crystal  space group  system  method  result  experiment
Hf4C3N  Pm-3m  neutral N vacancy, 32-atom cell  GGA-PBE  DOS within ~0.4 eV of EF 0.213 states/eV per atom  -
Pt3Pd2Ni3Si4  Pm  -  GGA-PBE  mean nearest-neighbor distance dNN(Pt) 2.450 angstrom  -
corundum-type indium(III) oxide(0001) slab  R3̄c  film 4.9 angstroms in thickness  rVV10  electron affinity (EA) 4.64 eV  In2O3 (Ia-3): electron affinity = 4.45 eV
tetragonal CoAl₄ intermetallic  I4/m  (001)-oriented surface, film 3.8 angstroms in thickness  GGA-PBEsol  calculated band gap 0.00 eV  -